Mo$_2$S$_2$SeTe, free-standing 2D crystal, +0.8% biaxial strain in its plane by MGGAC => fraction of incident light absorbed by the unsupported film at 589 nm 7.151 %, fraction of incident light absorbed by the unsupported film at 193 nm 14.17 %